First-principles data

We ran PySCF (B3LYP, small basis) on HF/trifluoroacetic acid at 120 °C and 10000 Pa (remark: the pressure is the additive's, beside 1,000 Pa of HF) and found that its transition-state energy with the helper on nitride is -0.44 eV, its helper-mediated fraction of the overall rate on nitride is 1, its log10 nitride ER (nm/min) is 0.06 and its log10 selectivity towards nitride is 6.53.